Calculated properties

Hf3C2F in P-3m1, on the lattice of Hf3C2N
functional: PBEsol
remark: without LO-TO splitting
highest optical phonon frequency at Γ: 684 cm⁻¹

PtAg3 in Pm-3m, +2% biaxial strain in the (111) plane
functional: r2SCAN
remark: without LO-TO splitting
highest optical phonon frequency at Γ: 171 cm⁻¹